First-principles data

substrate-free HfO2 film 6 cation layers thick, cut parallel to the (001) plane of the monoclinic P21/c crystal, 2×1 cell, bare, doped with 2 La for Hf and 1 O vacancy per 53 Å² cell, dopants in the outermost cation layer / PBEsol on r2SCAN+rVV10 geometries (remark: not checked against measurements; includes a lasting rearrangement of the host) / E_sol (from h-La2O3, releasing m-HfO2) -0.895 eV per La / E_vac offset change vs. undoped film (dopant-side face − far face) -1.74 eV
a free-standing (-111) film of 6 cation layers cut from monoclinic (P21/c) ZrO2, bare, doped with 1 La for Zr and 1 interstitial H per 44 Å² cell, dopants in the second cation layer / PBEsol on r2SCAN+rVV10 geometries (remark: not checked against measurements) / dopant formation energy with H2O and hexagonal La2O3 as sources and monoclinic ZrO2 as sink 0.592 eV per La / E_vac offset change vs. undoped film (dopant-side face − far face) 0.57 eV
substrate-free Hf0.5Zr0.5O2 film 6 cation layers thick, cut parallel to the (-111) plane of the monoclinic P21/c crystal, Hf and Zr in alternate planes, bare, doped with 1 La for Hf and 1 interstitial H per 44 Å² cell, dopants in the outermost cation layer / r2SCAN on r2SCAN+rVV10 geometries (remark: not checked against measurements) / dopant formation energy with H2O and hexagonal La2O3 as sources and monoclinic HfO2 as sink -1.768 eV per La / E_vac offset change vs. undoped film (dopant-side face − far face) -1.28 eV